## tetragonal WNa$_{5}$SbSe$_{2}$S$_{6}$ (I$\bar{4}$), ion: Na, by: vacancy, directions: 1
r²SCAN (on a learned potential's structures, which DFT didn't relax again where its forces were small, with any size correction from that potential's own relaxations) results
Na vacancy migration barrier along the lowest-energy path: 0.17 eV